gaseous Al(C2H5)(NH2)2; ωB97X-D3(BJ); μ: 0.53 D
gaseous Ta(NH2)2F3; ωB97X-D3(BJ); μ: 2.74 D
gaseous IrH(CH3O)(acac)(cod), acac: acetylacetonate, cod: 1,5-cyclooctadiene; ωB97X-D3(BJ) (remark: a species has a lower, rearranged form); μ: 2.96 D
gaseous P(NH2)(NHtBu)2, name: aminobis(tert-butylamino)phosphine; ωB97M-V without VV10//ωB97X-D3(BJ); dipole moment μ: 0.85 D
gaseous Al2Ni(acac)4(OiPr)4, from the crystal with space group Ccce, 2 formula units per primitive cell; rev-vdW-DF2; μ: 0.00 D; mean Al-O bond length: 1.898 Å; mean Ni-O bond length: 1.942 Å
gaseous Zr(SiF3)F3; ωB97X-D3(BJ) (remark: a species has a lower isomer); μ: 2.61 D
gaseous Ni(CH3C(O)O)Cl; ωB97X-D3(BJ); μ: 3.99 D
gaseous Co(C13H24N2)(CH2SiMe3)2 (C13H24N2 has SMILES Cc1c(C)[n+](C(C)(C)C)[c-]n1C(C)(C)C, CH2SiMe3 has SMILES C[Si](C)(C)[CH2-]), from the crystal with space group P21/c, 4 formula units per primitive cell; rev-vdW-DF2; μ: 8.58 D; mean Co-C bond length: 1.997 Å